Computed values

Task: estimate the PBEsol on HSE06 geometries result for the V_N–Ga_Al pair in 2H-AlN (charge 0, spin 1/2, about C1 symmetry, nucleus: N with 3 Al at 1.86 to 1.88 Å and 1 Ga at 1.97 Å, 1.97 Å from the atom with the most spin).
Answer: ¹⁴N Fermi contact hyperfine constant 18.1 MHz, axial part b of the ¹⁴N hyperfine interaction (A∥ = a_iso + 2b) 2.27 MHz, quadrupolar coupling constant CQ for nitrogen-14 1.08 MHz and Voronoi spin population of the atom 0.050 electrons

Task: estimate the DD-PBE0 on HSE06 geometries result for a Cr_B center in BN (space group F-43m) (charge -1, spin 2, about Cs symmetry, nucleus: N with 3 B at 1.49 to 1.51 Å and 1 Cr at 1.86 Å, 1.86 Å from the atom with the most spin, mean of 2 alike).
Answer: ¹⁴N Fermi contact hyperfine constant -2.00 MHz, axial part b of the ¹⁴N hyperfine interaction (A∥ = a_iso + 2b) 0.58 MHz, quadrupolar coupling constant CQ for nitrogen-14 -2.86 MHz and Voronoi spin population of the atom 0.066 electrons